Calculated properties

wurtzite indium nitride in P63mc, +1.5% (0001) biaxial strain by GFN1-xTB (tight binding) => energy relative to the unstrained cell 3.188 meV/atom, mean in-plane stress, positive in tension 1.935 GPa
molybdenum trioxide in Cmcm, +1.6% biaxial strain parallel to (100), zero out-of-plane strain by DFT (LDA) => energy relative to the unstrained cell 4.068 meV/atom, mean in-plane stress, positive in tension 3.377 GPa
Cd4OS3 in Pmn21, +3% strain along [100], no Poisson relaxation by DFT (PBEsol) (remark: doubtful: two programs disagree under PBEsol) => energy relative to the unstrained cell 5.525 meV/atom
Ga3AlN4 in P3m1, +1.6% uniaxial strain along [0001], other dimensions held by PET-MAD-S 1.6 (machine-learned potential) => energy relative to the unstrained cell 3.443 meV/atom, uniaxial stress, positive in tension 6.048 GPa